Task: estimate the PBE result for Nb_{Ta} in YTaW4 (space group F-43m) (1-in-4 replacement).
Answer: density of states within about 0.4 eV of the Fermi level 0.478 states/eV per atom

Q: What does PBEsol give for Fe6Co3PdNi2 (space group Cmmm)?
A: The density of states within about 0.4 eV of the Fermi level is 1.034 states/eV per atom, the spin polarisation near the Fermi level is -35.64 % and the largest spin moment on one atom is 2.621 μB.

Task: estimate the LDA result for v_{Mn}^0 in SrMn2P2 (space group P-3m1) (calculated in a cell of 30 atoms).
Answer: density of states within about 0.4 eV of the Fermi level 0.889 states/eV per atom, spin polarisation near the Fermi level -13.14 %, net spin moment of the cell 16.01 μB and largest spin moment on one atom 1.600 μB

Q: What does PBEsol give for Mo_{Ta} in Ta2VC3 (space group C2/m) (1-in-10 replacement)?
A: The density of states within about 0.4 eV of the Fermi level is 0.432 states/eV per atom.